First-principles data

r2SCAN gives Cs2Zn3GeSb4 in C222 a ΔHf of -0.30 eV atom⁻¹.